Simulation summary

## Na<sub>4</sub>Fe<sub>3</sub>AlO<sub>8</sub> (space group P1, triclinic)
r²SCAN+U results
V/N: 13.3 Å3/atom